Ru2Si4Ti3V [No. 38] by r²SCAN (remark: doubtful: the cell and its end members may not have kept one structure) → formation energy referenced to the P4/mbm phases of Ti2RuSi2 and V2RuSi2 -8.991 meV atom⁻¹